Simulation summary

When dicarbonyl(methylcyclopentadienyl)(nitrosyl)molybdenum adsorbed on a full inhibitor layer of (dimethylamino)trimethylsilane (bound by SiMe3(NMe2) → SiC5H14N* + ½ H2; 2.0 per nm²), less one molecule per cell, on Mo (110), bare (surface cell area 1.54 nm²) is calculated with r2SCAN+rVV10 (remark: not checked against measurements; the adsorbed molecule has taken so much charge that it has all but reacted), the molecular adsorption energy (negative if bound) is -6.87 eV.
When (1,3-cyclohexadiene)(p-cymene)ruthenium adsorbed on a full inhibitor layer of bis(dimethylamino)dimethylsilane (bound by SiMe2(NMe2)2 + H* → SiC4H12N* + C2H7N; 2.1 per nm²), less one molecule per cell, on amorphous SiO₂ surface with an OH density of 4.1 nm⁻² (surface cell area 1.45 nm²) is calculated with HSE06-D3(BJ)//r2SCAN+rVV10 (remark: not checked against measurements; one patch of a glass that a learned potential made; the reference layer relaxed to a lower form; the slab has a lower form), the molecular adsorption energy (negative if bound) is -1.04 eV.